{"compound": "AgPt2Zn2Ga2", "space_group": "R-3m", "method": "DFT (PBEsol)", "remark": "without LO-TO splitting", "top zone-centre optical mode [1/cm]": 217}
{"compound": "LaPbO2Br", "space_group": "I4mm, no. 107", "system": "+2% equibiaxial strain in (001), other strain components zero", "method": "DFT (PBEsol)", "remark": "without LO-TO splitting", "top zone-centre optical mode [1/cm]": 405}
{"compound": "MgZrAuAg", "space_group": "F-43m", "method": "hybrid DFT (HSE06)", "remark": "without LO-TO splitting", "top zone-centre optical mode [1/cm]": 238}
{"compound": "Ca3AlO", "space_group": "Pm-3m, no. 221", "system": "-0.5% uniaxial deformation along [110]", "method": "SOGGA", "remark": "doubtful: the k-mesh, or the interpolation on it, may be too coarse; without LO-TO splitting", "top zone-centre optical mode [1/cm]": 287}
{"compound": "Sr2PtH4", "space_group": "I4/mmm", "system": "-1% biaxial strain in the (001) plane", "method": "vdW-DF3-opt1", "remark": "without LO-TO splitting", "top zone-centre optical mode [1/cm]": 1986}
{"compound": "AlAsO4", "space_group": "Cmmm, no. 65", "method": "DFT (r2SCAN)", "remark": "without LO-TO splitting", "top zone-centre optical mode [1/cm]": 863}
{"compound": "ScRuCo2C", "space_group": "P4/mmm, no. 123", "system": "biaxially strained by +2% in the (001) plane", "method": "DFT (r2SCAN)", "remark": "without LO-TO splitting", "top zone-centre optical mode [1/cm]": 606}
{"compound": "Na2HgSe2", "space_group": "I4/mmm, no. 139", "method": "DFT (PBEsol)", "remark": "without LO-TO splitting", "top zone-centre optical mode [1/cm]": 257}
{"compound": "Sr4N2HBr", "space_group": "R-3m, no. 166", "method": "optB88-vdW", "remark": "without LO-TO splitting", "top zone-centre optical mode [1/cm]": 771}
{"compound": "Mg2Pt", "space_group": "C2/c, no. 15", "method": "hybrid DFT (HSE06)", "remark": "without LO-TO splitting", "top zone-centre optical mode [1/cm]": 372}
{"compound": "RbIF6", "space_group": "R-3, no. 148", "system": "at the lattice parameters of CsIF6", "method": "DFT (r2SCAN)", "remark": "without LO-TO splitting", "top zone-centre optical mode [1/cm]": 566}
{"compound": "AgGeSb", "space_group": "P213, no. 198", "method": "PET-OMAD-S (machine-learned potential)", "remark": "without LO-TO splitting", "top zone-centre optical mode [1/cm]": 187}
{"compound": "LaSrPdAg", "space_group": "Amm2, no. 38", "method": "SevenNet-l3i5 (machine-learned potential)", "remark": "without LO-TO splitting", "top zone-centre optical mode [1/cm]": 140}
{"compound": "ordered Zn0.25Hg0.75Se", "space_group": "R3m, no. 160", "method": "Stillinger-Weber (force field)", "remark": "without LO-TO splitting", "top zone-centre optical mode [1/cm]": 311}
{"compound": "ZrAgAl2", "space_group": "P4/mmm, no. 123", "method": "PET-OMAD-S (machine-learned potential)", "remark": "without LO-TO splitting", "top zone-centre optical mode [1/cm]": 307}
{"compound": "In3AlSb2As2", "space_group": "R3m, no. 160", "system": "biaxially strained by +2.4% in the (0001) plane", "method": "MACE-MPA-0 (machine-learned potential)", "remark": "without LO-TO splitting", "top zone-centre optical mode [1/cm]": 299}